[r2SCAN+rVV10//rev-vdW-DF2] CHCHCCHO on Rh(100) (remark: the same calculation in rev-vdW-DF2 missed its lab check): formation energy (gas-phase references: CH4, H2O, H2) = 3.67 eV
[RPBE//rev-vdW-DF2] Ir(cyclo[C(CH2CH2)CHCHCHCH])* on Ir(100) (remark: the same calculation in rev-vdW-DF2 missed its lab check; an adsorbate's ring lies on the surface, and has nearly left its metal): E_f [reference phases: Ir(s), CH4(g), H2(g)] = 7.42 eV
[r2SCAN+rVV10//rev-vdW-DF2] NH2NH adsorbed on Mo(321) precovered with 6.3 Br per nm², 1.11 nm² cell (remark: the same calculation in rev-vdW-DF2 missed its lab check on clean surfaces): formation energy referenced to gas-phase NH3 and H2 = 0.19 eV, weakening of adsorption relative to the clean surface (positive if weaker) = 0.54 eV
[HSE06] O vacancy in the near-interface region of amorphous Al2O3 on (001)-oriented bixbyite In2O3, 4.0 Å into the amorphous Al2O3 from interface 1, at a site bonded to 3 Al, Fermi level at the VBM of bixbyite In2O3, against O2 molecules (remark: one site in one model; includes a wider rearrangement of the stack; not converged with the cell's size; a lower structure may be missing; not checked against measurements): ΔH_f (q = +2) = -1.55 eV
[RPBE//rev-vdW-DF2] CH3CH2CH2 adspecies on the Al termination of NiAl(100) (remark: the same calculation in rev-vdW-DF2 missed its lab check): formation energy referenced to gas-phase CH4 and H2 = 1.78 eV
[HSE06] N_i near the a-HfO2/a-In3GaZn2O8 interface, 0.6 Å into the amorphous In3GaZn2O8 from interface 2, bonded to 2 O at charge +3, bonded to 2 Hf + 1 In + 1 O at charge -1, Fermi level at the VBM of amorphous In3GaZn2O8, against N2 molecules (remark: one site in one model; includes a wider rearrangement of the stack; not checked against measurements): ΔH_f (q = 0) = 3.65 eV, ΔH_f (q = -1) = 6.20 eV
[r2SCAN] P vacancy near the Al2O3/In-terminated InP(001) interface, 2.0 Å into the InP from interface 1, the upper cation-terminated (001) face of InP against Al2O3, at a site bonded to 4 In, Fermi level at the VBM of InP, against black P (remark: one site in one model; includes a wider rearrangement of the stack; a charge may be bound only by the small cell; not checked against measurements): ΔH_f (q = 0) = 1.90 eV
[RPBE//rev-vdW-DF2] CH3NC(CH2)N on the (101) face of Al/Cu-terminated θ-CuAl2 (remark: the same calculation in rev-vdW-DF2 missed its lab check): formation energy (gas-phase references: CH4, NH3, H2) = 4.49 eV
[HSE06] O interstitial near the Al2SiO5/GaN(0001) interface, 1.3 Å into the GaN from interface 2, the N face, (000-1), of GaN against Al2SiO5, bonded to 4 Ga at charge +2, bonded to 3 Ga at charge -2, Fermi level at the VBM of GaN, against O2 molecules (remark: one site in one model; includes a wider rearrangement of the stack; the defect moves or rebonds away from this site; its depth differs with its charge; not checked against measurements): ΔH_f (q = +2) = -2.07 eV
[r2SCAN+rVV10//rev-vdW-DF2] SiF on the Si-terminated ZrSi2(021) surface (axes c < a < b) (remark: the same calculation in rev-vdW-DF2 missed its lab check): formation energy (gas-phase references: HF, SiH4, H2) = -2.04 eV
[rev-vdW-DF2] SiH3SiH2SiH2 adsorbed on Si-terminated PtSi(011) (axes b < a < c) precovered with 3.8 CH2CHCH2 per nm², 1.58 nm² cell (remark: this method missed its lab check on clean surfaces): formation energy referenced to gas-phase SiH4 and H2 = -0.57 eV, weakening of adsorption relative to the clean surface (positive if weaker) = 0.49 eV
[r2SCAN+rVV10//rev-vdW-DF2] atomic H adsorbed on Si-terminated MnP-type RhSi(011) (axes b < a < c) precovered with 4.4 CH2CHCH2 per nm², 1.58 nm² of surface per periodic cell (remark: the same calculation in rev-vdW-DF2 missed its lab check on clean surfaces): energy of formation from H2(g) = -0.52 eV, weakening of adsorption relative to the clean surface (positive if weaker) = -0.15 eV
[HISS] O_i near the a-HfO2/1L-WSe2 interface, 0.1 Å into the monolayer WSe2 from interface 1, bonded to 1 Hf + 1 Se at charge 0, bonded to 3 Hf at charge -2, Fermi level at the VBM of monolayer WSe2, against O2 molecules (remark: one site in one model; the defect moves or rebonds away from this site; not converged with the cell's size; its depth differs with its charge; not checked against measurements): ΔH_f (q = -2) = -0.82 eV
[r2SCAN+rVV10//rev-vdW-DF2] SiH2I adsorbed on the CH2CHCH2-precovered Si-terminated CoSi2(111) surface (6.3 CH2CHCH2/nm²), 1.12 nm² of surface per periodic cell (remark: the same calculation in rev-vdW-DF2 missed its lab check on clean surfaces; the surface itself rearranges; the layer rearranges into a higher form than its reference, and a lower one may exist; the search may have missed a lower arrangement of the layer): formation energy (gas-phase references: SiH4, HI, H2) = 0.27 eV, weakening of adsorption relative to the clean surface (positive if weaker) = 2.23 eV
[optB88-vdW//rev-vdW-DF2] C2H5 on Ru(0001) + 1.9 chd/nm² precoverage, 1.59 nm² cell, chd: 1,3-cyclohexadiene (remark: the same calculation in rev-vdW-DF2 missed its lab check on clean surfaces): formation energy referenced to gas-phase CH4 and H2 = 0.94 eV
[RPBE//rev-vdW-DF2] Ti(NH2)Cp2 adsorbed on N/Ti-terminated TiN(100) (remark: the same calculation in rev-vdW-DF2 missed its lab check): formation energy (reference phases: Ti(s), CH4(g), NH3(g), H2(g)) = 11.78 eV
[HSE06] H_i in amorphous InGaZnO4 with a low mass density of 5.53 g/cm³, mean across 6 OH sites, each with 1 Ga and 2 Zn next to its O, Fermi level at the bottom of the conduction band, with respect to ½H2 (remark: a learned potential made the glass; not checked against measurements): charged-state formation energy (q = +1) = -0.59 eV
[HISS] interstitial H near the interface of Al2O3 on In0.5Ga0.5As(110), 8.0 Å into the In0.5Ga0.5As from interface 2, the lower (110) face of In0.5Ga0.5As against Al2O3, bonded to 1 As at charge +1, bonded to 1 Ga at charge -1, Fermi level at the VBM of In0.5Ga0.5As, against H2 molecules (remark: one site in one model; not checked against measurements): ΔH_f (q = +1) = 0.55 eV, ΔH_f (q = 0) = 1.80 eV, ΔH_f (q = -1) = 2.37 eV
[HISS] missing Al atom near the interface of an Al2O3 film on Al0.25Ga0.75N(0001), 3.4 Å into the Al0.25Ga0.75N from interface 1, the Ga face, (0001), of Al0.25Ga0.75N against Al2O3, at a site bonded to 4 N, Fermi level at the VBM of Al0.25Ga0.75N, against fcc Al (remark: one site in one model; a broken-symmetry spin state; a hybrid's energy for a metal is a doubtful reference; not checked against measurements): ΔH_f (q = +1) = 8.27 eV
[r2SCAN] interstitial O near the interface of amorphous HfO2 on amorphous InGa3Zn2O8, 5.9 Å into the amorphous InGa3Zn2O8 from interface 1, bonded to 1 Ga + 1 O + 1 Zn at charge 0, bonded to 3 Ga at charge -2, Fermi level at the VBM of amorphous InGa3Zn2O8, against O2 molecules (remark: one site in one model; includes a wider rearrangement of the stack; not converged with the cell's size; its depth differs with its charge; not checked against measurements): ΔH_f (q = -2) = 2.82 eV
[optB88-vdW//rev-vdW-DF2] Al(CH3CH(CH2)CH3)(CH3)* on D0₂₃-ZrAl3(110) (Al-terminated) (remark: the same calculation in rev-vdW-DF2 missed its lab check; some starts fell apart, so it may be short-lived): E_f [reference phases: Al(s), CH4(g), H2(g)] = 2.18 eV
[HISS] a Ge vacancy near the interface of SiO2 on Si0.75Ge0.25(110) strained to Si, 2.9 Å into the Si0.75Ge0.25 from interface 1, at a site bonded to 1 Ge + 3 Si, Fermi level at the VBM of Si0.75Ge0.25, against Ge (remark: one site in one model; not converged with the cell's size; not checked against measurements): ΔH_f (q = 0) = 4.08 eV
[rev-vdW-DF2] Al(CH3)2* on Al3Ta(110) (Al-terminated) with 5.7 I per nm² pre-adsorbed, 1.4 nm² of surface per periodic cell (remark: this method missed its lab check on clean surfaces; an adsorbed state may be short-lived): E_f [reference phases: Al(s), CH4(g), H2(g)] = 0.33 eV
[rev-vdW-DF2] CHC(O)O on Pt(111) (remark: this method missed its lab check): formation energy (gas-phase references: CH4, H2O, H2) = 3.45 eV
[DD-PBE0] self-trapped holes (a peroxide at charge +2) in amorphous In-Zn oxide (In:Zn = 5:1), on atoms within a few Å of an O site at the top of the valence band, originally bonded to Zn at 1.94 Å, In at 2.08 Å, In at 2.11 Å, Zn at 2.18 Å, Fermi level at the conduction band minimum, against the perfect film (remark: a learned potential made the glass; not checked against measurements, and a related check on crystals missed; one site in one model): charged-state formation energy (q = +2) = 1.29 eV
[HISS] amorphous Ga-Zn-O (Ga:Zn = 1:5) containing one interstitial N2 molecule, for E_F at the CB minimum and a reservoir of N2 gas, at the edge of a void where it settles at charge 0 as undissociated N2, one N having zero metal coordination and its partner attached to Zn at 2.44 Å (remark: a learned potential made the glass; not checked against measurements; without dispersion; one site in one model): charged-state formation energy (q = 0) = 1.39 eV
[DD-PBE0] intact O2 molecule in the interstitial space of amorphous In–Ga–Zn oxide (In/Ga/Zn = 2/1/3), located by a void, where at net charge 0 it sits as triplet molecular O2, one O free of metal bonds and the other forming a 2.39 Å Zn–O bond, electron chemical potential at the CBM, gaseous O2 as reference state (remark: a learned potential made the glass; not checked against measurements, and a related check on crystals missed; without dispersion; one site in one model): charged-state formation energy (q = -2) = -0.60 eV
[RPBE//rev-vdW-DF2] atomic hydrogen adsorbed on the Si-terminated (10-12) surface of NbSi2 with 9.1 preadsorbed chlorine atoms per nm², 1.53 nm² of surface per periodic cell (remark: the same calculation in rev-vdW-DF2 missed its lab check on clean surfaces; the surface itself rearranges; the layer rearranges into a lower form than its reference; the layer has a lower arrangement that the search missed; the search may have missed a lower arrangement of the layer; may include a further rebuilding of the surface): energy of formation from H2(g) = -0.08 eV, weakening of adsorption relative to the clean surface (positive if weaker) = 0.23 eV
[r2SCAN] Si-for-C substitution in the near-interface region of the SiO2/4H-SiC(1-100) stack, 1.0 Å into the 4H-SiC from interface 2, at a site bonded to 4 Si, Fermi level at the VBM of 4H-SiC, against Si and graphite (remark: one site in one model; its rebonding leaves an atom further out short of a bond; not checked against measurements): ΔH_f (q = +2) = 4.21 eV
[HSE06] interstitial O near the interfaces of ZrO2 over SiO2 on Si(001), 6.5 Å into the Si from interface 1, the upper (001) face of Si against SiO2, bonded to 2 Si at charge 0, Fermi level at the VBM of Si, against O2 molecules (remark: one site in one model; not converged with the cell's size; not checked against measurements): ΔH_f (q = 0) = -2.77 eV
[r2SCAN+rVV10//rev-vdW-DF2] Ru(PF3)2 adsorbed on Ru/Si-terminated CsCl-type RuSi(110) precovered with 6.2 P per nm², 0.97 nm² cell (remark: the same calculation in rev-vdW-DF2 missed its lab check on clean surfaces; the surface itself rearranges; the layer rearranges into a higher form than its reference, and a lower one may exist): formation energy (reference phases: Ru(s), HF(g), PH3(g), H2(g)) = -5.27 eV, weakening of adsorption relative to the clean surface (positive if weaker) = -0.08 eV
[HISS] O_i near the a-Al2O3/1L-MoS2 interface, 5.5 Å into the amorphous Al2O3 from interface 1, bonded to 2 Al + 1 O at charge +1, bonded to 3 Al at charge -2, Fermi level at the VBM of monolayer MoS2, against O2 molecules (remark: one site in one model; its depth differs with its charge; not checked against measurements): ΔH_f (q = -1) = 1.79 eV